Calculated properties

At the dielectric-dependent r²SCAN hybrid on r²SCAN geometries level, substitutional In on the Ge site at the 30° Shockley partial dislocation in Ge (space group Fd-3m) (Burgers vector 1/6⟨112⟩, line along ⟨110⟩, glide plane (111), core structure: glide set, with its core atoms paired along the line, one defect per 16.1 Å of line) (remark: the same calculation in r2SCAN missed its lab check in Si; an electronic state is unsure) shows an Eb to the dislocation (q = -1, Eb > 0 attractive) of 0.43 eV. At the r²SCAN+rVV10 level, polar Pca2₁ HfO2 with cation-site fractions of 3.12% Si and 3.12% Ce (stress-free, one quasi-random Hf30SiCeO64 cell, single domain, axis 1 the long one and 3 along the polarization as counted from fluorite) (remark: not checked against measurements) shows an elastic modulus C11 of 354 GPa, an elastic modulus C22 of 401 GPa, an elastic modulus C33 of 398 GPa, an elastic modulus C23 of 137 GPa, an elastic modulus C13 of 109 GPa and an elastic modulus C12 of 138 GPa. At the HSE06 level, O_i near the a-HfO2/a-InGaZnO4 interface (3.2 Å into the amorphous HfO2 from interface 2, bonded to 1 Hf + 1 O at charge +2, bonded to 1 Ga + 2 In + 1 Zn at charge -2) (remark: one site in one model; the defect moves or rebonds away from this site; not converged with the cell's size; its depth differs with its charge; this method missed its lab check) shows a (0/-2) charge transition level above the VBM of amorphous HfO2 of 1.31 eV and a trap depth below the conduction band of amorphous HfO2, 0/-2 transition of 4.24 eV. According to r2SCAN, an O atom (bonded to 1 Ga and 2 Zn; 3.31 Å from the defect) at an O vacancy (charge 0; the missing O was bonded to 4 Zn; nearest metals Zn at 1.6 Å, Zn at 1.7 Å, Zn at 1.7 Å, Zn at 2.0 Å and Zn at 3.1 Å) in gallium zinc oxide (amorphous, 1 Ga per 5 Zn) (remark: not checked against measurements; a learned potential made the glass; with the core hole its sign may differ) has an O 1s binding energy shift in the initial-state approximation, relative to the O mean in the pristine film of -0.07 eV and a defect-induced initial-state shift in the O 1s binding energy of the same atom of 0.13 eV. According to ωB97M-V/C-PCM//B3LYP-D4, aqueous-phase scission of the silicon–oxygen bond in SiF3-OSi(OH)3 (a molecular model for SiO2) by the HF2⁻ ion (1 further explicit water, etchant at 1 mol/L, associative path) (remark: this method missed its lab check; the change with temperature is unreliable; with so few waters the barrier may be far off) has a log10 of the pseudo-first-order Eyring rate constant per bond in s⁻¹ at 80 °C and 1 mol/L etchant of 6.0. At the r²SCAN+rVV10 + transition-state theory with a kT/h prefactor level, a Ge•(Si₂Ge) dangling bond near the relaxed Si0.5Ge0.5(001)/SiO2 boundary (1.4 Å into the Si0.5Ge0.5 from interface 1, total charge 0, reaction: Ge-F + H2O → Ge-OH + HF) (remark: one path at one site in one model; not checked against measurements) shows a log10 of the ZPE-corrected forward rate constant in s⁻¹ at 125 °C of 0.4, a log10 of the ZPE-corrected forward rate constant in s⁻¹ at 400 °C of 5.7, a zero-point-corrected log10 of the reverse reaction rate in s⁻¹ at 125 °C of 2.5 and a zero-point-corrected log10 of the reverse reaction rate in s⁻¹ at 400 °C of 7.0. At the rev-vdW-DF2 level, the AlH(CH3)2 adsorbate on the IrAl(110) slab with mixed Al–Ir termination and a pre-existing adlayer of 2.9 PF3 units per nm² (1.02 nm² cell) (remark: this method missed its lab check on clean surfaces; a bond is so stretched that an adsorbate may be little more than its pieces) shows a ΔE_ads (negative for stable adsorption) of -2.65 eV. According to rev-vdW-DF2, the band of the umbrella of CH3 bonded to two Zn (mixed with the umbrella of CH3 bonded to Ga; one mode per cell) at the reacting site after the step AlMe2* → AlMe* + Me* (earlier: AlMe3 monomer dissociates at its bond to Me) on bare surface of amorphous InGaZnO4 (1.2 nm² cell) (remark: such values missed their lab check in r2SCAN+rVV10; one small patch, and a learned potential made the glass; the product may have lower forms) has a ν̃_harm of 1190 cm⁻¹. According to r²SCAN+rVV10, the band of the bend of OH bonded to Si (mixed with the antisymmetric Si-O stretch of OH bonded to Si; the 3rd highest in wavenumber of 3 such; one mode per cell) at the reacting site before the step O-H* + (O)2Hf(NEtMe)2* → (O)3Hf(NEtMe)* + HNEtMe (earlier: Hf(NEtMe)4 binds at O-H and loses NEtMe as HNEtMe, then the grafted group loses NEtMe as HNEtMe to another O-H) on amorphous SiO2 with 4.1 OH per nm² (1.5 nm² cell) (remark: such values missed their lab check in r2SCAN+rVV10; one small patch, and a learned potential made the glass) has a ν̃_harm of 890 cm⁻¹ and a vibrational wavenumber in the harmonic approximation with hydrogen exchanged for deuterium of 671 cm⁻¹. According to r2SCAN, vacancy-mediated migration of Ir in AlRh (space group Pm-3m) (starting from Ir on Al's site and a vacancy of Al, whose lowest pair has Ir moved to Rh's site) (remark: not checked against measurements; the host rearranges differently round the pair and the lone vacancy) has an Eb(solute–vacancy), with Eb > 0 for attraction of 0.32 eV. At the r²SCAN with half a core hole level, an O atom (neighbours Ga at 1.87 Å (which has 4 O), Zn at 2.06 Å (5 O), In at 2.08 Å (5 O), Zn at 2.31 Å (5 O)) in amorphous In-Ga-Zn oxide (In:Ga:Zn = 1:1:2) (defect-free, quenched sample 8, 1 eV broadening, energy scale calibrated to ZnO's measured peak) (remark: such values missed their lab check; a learned potential made the glass) shows a photon energy at which the O K-edge absorption cross section first reaches 0.25 Mb of 531.60 eV, a centroid energy of the O K-edge absorption spectrum between 528 and 548 eV of 538.68 eV, an O K-edge NEXAFS peak position (1st of 4) of 533.2 eV, a position of the 2nd of 4 oxygen K-edge absorption peaks of 537.8 eV, an energy position of peak 3 of 4 in the O K-edge absorption spectrum of 541.2 eV and an oxygen K-edge absorption peak energy (4th of 4 peaks) of 545.4 eV. At the r²SCAN+rVV10//rev-vdW-DF2 level, CH3O on Ru(0001) with 9.8 preadsorbed O atoms per nm² (1.02 nm² cell) (remark: the same calculation in rev-vdW-DF2 missed its lab check on clean surfaces) shows a ΔEf (vs. CH4(g), H2O(g), H2(g)) of 0.64 eV and a change in adsorbate binding energy from the clean surface (positive = weakened, negative = strengthened) of 0.31 eV. At the HSE06 on r²SCAN geometries level, an O atom (bonded to 1 In and 3 Zn; 3.69 Å from the defect) at interstitial H (charge -1; as a hydroxyl; nearest metals Zn at 2.7 Å, In at 2.7 Å, Zn at 2.8 Å, Zn at 3.1 Å and Zn at 3.1 Å) in indium zinc oxide (amorphous, 1 In per 2 Zn) (remark: such values missed their lab check; a learned potential made the glass; it may ionize in a larger cell; metals trap two of the electrons, and in HSE06 such forms are almost never as stable as charge +1; includes a lasting rearrangement of the glass) shows a ¹⁷O quadrupole coupling constant (C_Q) of 2.70 MHz. At the r²SCAN on HSE06 geometries level, Hg on In's site in bixbyite In2O3 (space group Ia-3) (charge 0, spin 1/2, on the In site with 6 O at a mean 2.19 Å, about C2 symmetry, nucleus: O with 3 In at 2.17 to 2.22 Å and 1 Hg at 2.25 Å, 2.81 Å from the atom with the most spin, mean of 2 alike) (remark: in a test radical the isotropic part was over 25% off the all-electron value) shows a ¹⁷O A_iso of -37.4 MHz and an axial component of the ¹⁷O hyperfine tensor, (A∥ − A_iso)/2 of -26.5 MHz. At the ωB97X-D3(BJ) level, the gas-phase protolysis Mo((CH3)3CN)2(N(CH3)2)2 + CH3CH(CH3)OH → Mo(CH3CH(CH3)O)((CH3)3CN)2(N(CH3)2) + HN(CH3)2 shows a r(H–N) for the bond formed in the second product of 1.01 angstrom and a Mayer bond index for the H-N bond formed in the second product of 0.98. At the harmonic transition-state theory on RPBE//rev-vdW-DF2 level, the reaction Si2H6* → 2 SiH3* on Si-terminated Mo3Si(110) precovered with 7.4 Br per nm² (1.35 nm² cell) (remark: the saddle has no imaginary mode on a rigid slab; the layer rearranges into a higher form than its reference, and a lower one may exist; the saddle is mainly another motion than the bond's breaking; the reactant is unbound in this method, so this means little) shows a log10 kf(200 °C) in s⁻¹ of -39.5, a log10 kf(300 °C) in s⁻¹ of -31.0 and a log10 kf(400 °C) in s⁻¹ of -25.1. At the LAK on r²SCAN geometries level, a Zn atom (neighbours O at 1.95, 2.07 and 2.17 Å; H at 1.65 Å; nearest metal Zn at 2.80 Å; 1.65 Å from the defect) at an O vacancy with one H 2.7 Å away (charge 0; as H on metal; the missing O was bonded to 1 In and 3 Zn; the metals nearest to the vacant site are Zn at 1.9 Å, Zn at 2.0 Å, In at 2.2 Å, Zn at 2.2 Å and Zn at 3.1 Å) in In-Ga-Zn oxide (amorphous, 5:1:6 metal atomic ratio) (remark: not checked against measurements; a learned potential made the glass; it may ionize in a larger cell; the isotropic part lacks core polarization; this form is never the stable one in HSE06) shows an A_iso(⁶⁷Zn) of 113 MHz, a ⁶⁷Zn hyperfine principal value (smallest in magnitude) of 104 MHz, a principal ⁶⁷Zn hyperfine coupling constant of intermediate magnitude of 105 MHz and a principal ⁶⁷Zn hyperfine coupling constant of largest magnitude of 128 MHz. At the r²SCAN-D4/SMD//B3LYP-D4 level, H3O⁺-assisted cleavage of the Sn–O bond by HF in water for the SnF3-OSn(OH)3 cluster model of SnO2 (3 further explicit waters, etchant at 1 mol/L, its parts already together, a path on which the metal first binds the new group) (remark: this method missed its lab check; includes the metal's uptake of water; the metal may hold too few waters; forms with a further bridge, which can be much lower, were left out) shows a Gibbs free energy of the reactant complex relative to the separated reactants at 25 °C of -175.5 kJ mol⁻¹, a ΔG_TS1 referenced to the separate reactants (Sn–F bond making and H transfer, T = 25 °C) of -119.6 kJ mol⁻¹, a relative free energy of the pre-cleavage intermediate carrying a new non-aqua ligand on the metal (25 °C, sum of isolated reactants set to zero) of -199.5 kJ mol⁻¹ and a free energy of the second transition state (Sn–O bond breaking) relative to the isolated reactants at 25 °C of -137.7 kJ mol⁻¹. According to rev-vdW-DF2, the reaction Cu(acac)2* + H* → Cu(acac)* + Hacac* on Al/Cu-terminated θ-CuAl2(101) (Hacac: acetylacetone (enol), acac: acetylacetonate) (remark: this method puts whole depositions too far uphill) has a reaction energy E_rxn, non-interacting separate adsorbates of 0.51 eV. At the r²SCAN+rVV10 level, the polar Pca2₁ phase of Hf0.5Zr0.5O2 with 6.25 cat.% Sn ((001) film at -2% biaxial strain, one quasi-random Hf15Zr15Sn2O64 cell, lowest unconstrained path found for polarization reversal in 32 formula units) (remark: not checked against measurements; the path passes a structure below both polar states) shows an energy barrier for polarization reversal of 31.2 meV per formula unit. At the rev-vdW-DF2 level, the reaction N2H4* → NH2NH* + H* on Mo(321) precovered with 6.3 I per nm² (1.11 nm² cell) (remark: this method missed its lab check on clean surfaces' barriers; the barrier may be too high, as the path starts above the reactants' lowest state) shows an activation energy from the adsorbed reactant of 0.62 eV, a reverse Ea relative to isolated adsorbed products of 1.40 eV and a ΔETS relative to the clean surface (gas-phase reference for both) of 0.50 eV. According to HSE06 ΔSCF on r²SCAN+rVV10 geometries, a C atom (in C4H10AlO; bonded to 2 H, C and Al) of the adsorbed product of the step O-AlEt2* + H2O2 → O-AlEt(OEt)* + H2O (earlier: AlEt3 monomer binds at O-H and loses Et as C2H6) on hydroxylated α-Al2O3 (0001) facet with bridge-bonded OH at a surface concentration of 15.3/nm² (coverage 0.73 per nm²) (remark: its lab check passed, but had no case like this; the product may have lower forms) has an EB(C 1s) (adsorbate-free surface E_vac = 0, calibrated to one experimental line) of 287.74 eV. At the RPBE//r²SCAN+rVV10 level, the reaction Hf* + 4 F* + CH3OH(g) → Hf vacancy + HfF3(OCH3)(g) + HF(g) at a top Hf atom (originally bonded to 6 F) on HfF4(-111) facet (1.78 nm² cell) (remark: r2SCAN+rVV10 missed its lab check on which materials etch) shows an energy of the overall reaction per atom removed of 1.58 eV. At the r2SCAN level, a Zn atom (bonded to 5 O; to 4 O without the defect; 2.62 Å from the defect) at interstitial H (charge -1; as a hydroxyl; nearest metals Zn at 2.5 Å, Zn at 2.6 Å, In at 2.7 Å, In at 2.8 Å and In at 2.9 Å) in indium zinc oxide (amorphous, 2 In per 1 Zn) (remark: such values missed their lab check; a learned potential made the glass; metals trap two of the electrons, and in HSE06 such forms are almost never as stable as charge +1; includes a lasting rearrangement of the glass) shows a ⁶⁷Zn quadrupole coupling constant (C_Q) of -33.0 MHz and an asymmetry parameter of the nuclear quadrupole interaction of 0.84. According to DD-PBE0, F on O's site in amorphous In-Zn oxide (In:Zn = 1:5) (at an O site originally bonded to Zn at 1.96 Å, Zn at 1.99 Å, Zn at 2.01 Å, Zn at 2.09 Å, Fermi level at the conduction band minimum, against ½F2 and ½O2) (remark: a learned potential made the glass; not checked against measurements; one site in one model; includes a lasting rearrangement of the glass) has a ΔEf (charge +1) of -1.47 eV. According to DD-PBE0 on HSE06 geometries, a nearest-neighbor Sc_{Mg}–Sc_{Mg} pair in periclase (MgO) (charge 0, spin 1, about D2h symmetry, nucleus: Mg with 6 O at 2.08 to 2.15 Å, 2.95 Å from the atom with the most spin, mean of 4 alike) has a CQ(²⁵Mg) of -1.12 MHz and a net spin within the atom's Voronoi cell of 0.022 electrons. At the r²SCAN-D4//ωB97X-D3(BJ) level, the gas-phase formation of SnBrCl and HCl from SnCl2 and HBr by protonolysis shows a reaction enthalpy ΔHr (298 K) of -11.2 kJ mol⁻¹. At the rev-vdW-DF2 level, AlCl4 adsorbed on Al-terminated NiAl(100) (remark: some starts fell apart, so it may be short-lived) shows a net Bader charge of the adsorbate of -2.06 e, an adsorption-induced work function change at a coverage of one adsorbate per 1.0 nm² of 0.94 eV and a maximum harmonic vibrational wavenumber of the adsorbate of 514 cm⁻¹. At the RPBE on rescaled r²SCAN geometries level, the bound vacancy–carbon pair in Ag (space group Fm-3m) (C next to 6 Ag) (remark: not checked against measurements; a site further from the vacancy may bind it more) shows a binding energy Eb between the vacancy and the C interstitial (zero-point vibrations omitted, positive if binding is favourable) of 0.06 eV and a vacancy trap binding energy for the carbon interstitial (attraction positive, r2SCAN ZPVE included) of 0.06 eV. According to HSE06, a nearest-neighbor Al_{Si}–Al_{Si} pair in 3C-SiC (in its lowest form at each charge) (remark: not checked against measurements) has a lowest principal elastic dipole moment at charge 0 (positive sign: defect expands the lattice) of 0.9 eV, an intermediate principal elastic dipole component, charge 0 (sign convention: positive = expansive) of 14.3 eV and a largest principal value of the elastic dipole tensor in charge state 0 (positive for lattice expansion) of 16.5 eV. At the B3LYP-D4/C-PCM level, the second intermediate of Si–Ge bond scission in SiH2(GeH3)–GeH3 (SiGe cluster model) by aqueous F⁻ (1 further explicit water, etchant at 1 mol/L, associative path; at this point: with the bond broken and a new group on the center) shows a d(Si–Ge) for the bond to the leaving group of 3.798 angstrom, a length of the new Si-F bond of 1.668 angstrom and a ∠(new ligand–central atom–leaving group) of 177 degrees. According to PW6B95-D3(BJ)//ωB97X-D3(BJ), the gas-phase abstraction HfF4 + SiCl3 → HfF3 + SiCl3F (remark: the same calculation in ωB97M-V missed its lab check on transition metals' reaction enthalpies; strong spin-orbit coupling is left out) has a reaction enthalpy ΔHr (298 K) of 22.0 kJ mol⁻¹.